{"formula": "CaPdAs", "sg": "P6̄m2, no. 187", "xc": "PBEsol", "elastic modulus C13 [GPa]": 53.41, "elastic modulus C33 [GPa]": 55.84, "elastic modulus C44 [GPa]": 32.95, "Poisson's ratio from the Hill-averaged bulk and shear moduli": 0.317, "longitudinal wave speed c_L in a polycrystal [km/s]": 4.327, "S-wave velocity of the polycrystalline material [km/s]": 2.241}